Simulation summary

1. AlN (space group Fm-3m), (111) in-plane biaxial strain of -1.5%, no out-of-plane cell relaxation: MEAM (force field) strain-induced change in total energy 9.341 meV per atom, average in-plane stress (tensile positive) -12.16 GPa
2. MgPbZnSnTe4 (space group P2/m): DFT-r2SCAN density 6.588 g/cm3, mean distance to the closest neighbouring atom 3.005 angstrom, lattice parameter a 7.544 angstrom, cell parameter along the b axis 4.324 angstrom, c lattice constant 7.585 angstrom, angle between the a and c axes of the conventional cell 109.4 deg
3. NbNi2Si2 (space group P4/mbm): DFT-HSE06 calculated energy band gap 0.0 eV
4. CdIn2GeSbAs3 (space group Cm), +1.5% uniaxial strain along [010]: DFT-PBEsol (remark: doubtful: differences from other cells or methods may come from unequal k-meshes, smearings or other settings; without LO-TO splitting) top zone-centre optical mode 247 cm^-1
5. ordered Cd0.75Hg0.25S0.75Se0.25 (space group R3m): DFT-PBEsol ΔE_f -0.5 eV atom⁻¹
6. AlAsGeSe (space group P3m1), fixed AlAsSiSe cell: r²SCAN+D3(BJ) (remark: without LO-TO splitting) top zone-centre optical mode 430 cm^-1
7. SbF3 (space group Ama2), 1.5 GPa: HSE06+D3 (remark: without LO-TO splitting) top zone-centre optical mode 585 cm^-1
8. MgYPdAg (space group F-43m): LAK electronic DOS in a window of about ±0.2 eV centered on the Fermi energy 0.649 states/eV per atom, mean Fermi velocity ⟨v_F⟩ 6.028 10⁵ m/s
9. Nb4Rh4Ga2BiSb (space group I-4): DFT-PBEsol bulk modulus K 172 GPa
10. Cd3ZnSe2Te2 (space group P3m1): DFT-HSE06 calculated energy band gap 1.1 eV
11. ordered ZrMo0.5W0.5Ge2Si2 (space group C222): DFT-HSE06 volume per atom 16 A^3/atom
12. WCo2Al3 (space group P4/mmm): DFT (LDA) wavenumber of the lowest-lying optical phonon at the Brillouin zone centre (negative if imaginary) 98.75 cm^-1
13. NaBrF2 (space group P6_3/mmc), uniaxially strained by -1.5% along [0001]: AM05 relative permittivity ε_r (electronic contribution, averaged over directions) 2.424, directionally averaged long-wavelength refractive index 1.557, birefringence (n_e − n_o) 0.264
14. Sr2SBr2 (space group C2/m): HSE06+D3 highest Gamma-point phonon wavenumber of the calculated cell 232.3 cm^-1
15. ordered Sn0.25Si0.75 (space group P-6m2), fixed GeSi3 cell: DFT-HSE06 electronic DOS in a window of about ±0.2 eV centered on the Fermi energy 0.089 states/eV per atom
16. Zr4As3PTe2Se2 (space group P1): DFT-r2SCAN volume per atom 22 A^3/atom